Crystal  System  Functional  Remark  Result
reaction MoH(Cp)* → Mo(Cp)* + H* on Mo/Si-terminated tetragonal MoSi2(110)  -  harmonic transition-state theory on RPBE//rev-vdW-DF2  -  log10 of the forward rate constant in s⁻¹ (200 °C) 7.6; log10 of the forward rate constant in s⁻¹ (300 °C) 8.8; log10 of the forward rate constant in s⁻¹ (400 °C) 9.6; log10 of the backward rate constant in s⁻¹ (300 °C, per site at unit coverages) 12.7
reaction Ru(C2H5)Cp(CO)2* + O* → Ru(C2H5)Cp(CO)* + CO2* on Ru(0001) precovered with 5.0 O per nm²  periodic surface cell of 1.59 square nanometres  harmonic transition-state theory on optB88-vdW//rev-vdW-DF2  the same calculation in rev-vdW-DF2 missed its lab check on clean surfaces' barriers; the barrier may be too low, as DFT didn't follow the whole path; DFT didn't follow the whole path; may be too fast, as any rise to the separated fragments isn't counted  log10 of the forward rate constant in s⁻¹ (200 °C, per site at unit coverages) -3.8; log10 of the forward rate constant in s⁻¹ (300 °C, per site at unit coverages) -1.0; log10 of the forward rate constant in s⁻¹ (400 °C, per site at unit coverages) 1.0
the reaction CH2CCHC* → CHCCHC* + H* on Ir(100)  -  harmonic transition-state theory on optB88-vdW//rev-vdW-DF2  the same calculation in rev-vdW-DF2 missed its lab check on barriers  log10 of the forward rate constant in s⁻¹ (200 °C) 12.0; log10 of the forward rate constant in s⁻¹ (300 °C) 12.2; log10 of the forward rate constant in s⁻¹ (400 °C) 12.3; log10 of the backward rate constant in s⁻¹ (300 °C, per site at unit coverages) 6.7
surface dissociation step SiH2* + * → SiH* + H* on Co/Si-terminated CoSi2(110)  -  harmonic transition-state theory on optB88-vdW//rev-vdW-DF2  the same calculation in rev-vdW-DF2 missed its lab check on barriers; the saddle has no imaginary mode on a rigid slab  log10 of the forward rate constant in s⁻¹ (200 °C) 12.2; log10 of the forward rate constant in s⁻¹ (300 °C) 12.3; log10 of the forward rate constant in s⁻¹ (400 °C) 12.4; log10 of the backward rate constant in s⁻¹ (300 °C, per site at unit coverages) 9.7
the reaction CH3OH* → CH3* + OH* on Mo(321) precovered with 3.6 N(CH3)2 per nm²  1.11 nm² cell  harmonic transition-state theory on RPBE//rev-vdW-DF2  the reactant is unbound in this method, so this means little  log10 of the forward rate constant in s⁻¹ (200 °C) 4.5; log10 of the forward rate constant in s⁻¹ (300 °C) 6.0; log10 of the forward rate constant in s⁻¹ (400 °C) 7.1
reaction Ni(Me-amd)2* → Ni(CH3NC(CH3)NCH2)(Me-amd)* + H* on Al/Ni-terminated NiAl(110) precovered with 21.9 Ni per nm²  1.64 nm² cell, Me-amd: N,N'-dimethylacetamidinate  harmonic transition-state theory on rev-vdW-DF2  this method missed its lab check on clean surfaces' barriers; the surface itself rearranges; the program warned about an electronic state; may be too fast, as any rise to the separated fragments isn't counted  log10 of the forward rate constant in s⁻¹ (200 °C) 8.7; log10 of the forward rate constant in s⁻¹ (300 °C) 9.6; log10 of the forward rate constant in s⁻¹ (400 °C) 10.2
reaction Rh(EtCp)(cod)* → Rh(cod)* + (EtCp)* on Rh(211) precovered with 7.9 O per nm²  1.78 nm² cell, cod: 1,5-cyclooctadiene  harmonic transition-state theory on optB88-vdW//rev-vdW-DF2  the same calculation in rev-vdW-DF2 missed its lab check on clean surfaces' barriers; may be too fast, as any rise to the separated fragments isn't counted  log10 of the forward rate constant in s⁻¹ (200 °C) 2.9; log10 of the forward rate constant in s⁻¹ (300 °C) 4.7; log10 of the forward rate constant in s⁻¹ (400 °C) 5.9
CH3CH2C(ads) → CH3CHC(ads) + H(ads) on C54-TiSi2(131) (Si/Ti termination, a < b < c)  -  harmonic transition-state theory on rev-vdW-DF2  this method missed its lab check on barriers  log10 of the forward rate constant in s⁻¹ (200 °C) 8.3; log10 of the forward rate constant in s⁻¹ (300 °C) 9.2; log10 of the forward rate constant in s⁻¹ (400 °C) 9.8; log10 of the backward rate constant in s⁻¹ (300 °C, per site at unit coverages) 9.4